First-principles data

Formula & Space group & System & Theory & Result \\
\hline
ordered SrHf₀.₅Zr₀.₅O₃ & C2/m, no. 12 & neutral Li interstitial, calculated in a cell of 30 atoms & PBEsol & maximum change in position of a host atom 0.391 Å \\
Cd₃SeTe₂(112̄0) surface & P3m1, no. 156 & 6.7 Å thick film & PET-OMAD-S (machine-learned potential) & surface energy γ 0.28 J m-2 \\